Calculated properties

compound  system  theory  remark  transition-state energy relative to the gas-phase reactant [eV]
reaction Ir(MeCp)(cod)* → Ir(cyclo[CCH2CH2CHCHCH2CH2CH])(MeCp)* + H* on Ir(211) precovered with 1.1 (MeCp) per nm²  1.82 nm² cell, cod: 1,5-cyclooctadiene  RPBE//rev-vdW-DF2  -  0.22
*CH3CH(CH3)OH → *CH3CH(CH2)OH + *H on Ru(0001) predosed with fluorine to 11.8 atoms nm⁻²  A = 1.02 nm²  RPBE//rev-vdW-DF2  the barrier may be too high, as the path starts above the reactants' lowest state; any barrier to entering the layer is left out  1.68
*CH3CH2OH → *CH2CH2OH + *H on Mo(110) predosed with oxygen to 10.7 atoms nm⁻²  A = 1.12 nm²  RPBE//rev-vdW-DF2  the layer has a lower arrangement that the search missed; the layer rearranges into a higher form than its reference, and a lower one may exist; any barrier to entering the layer is left out  1.09